Calculated properties

## SrCaRhGa (R3m)
r2SCAN+rVV10 results
Rh 4d electron count per atom (filled states): 8.7
occupied Rh 4d band center relative to the Fermi level: -2.35 eV
Ga 4s electron count per atom (filled states): 1.5
occupied Ga 4s band center relative to the Fermi level: -6.67 eV
Ga 4p electron count per atom (filled states): 2.5
occupied Ga 4p band center relative to the Fermi level: -2.60 eV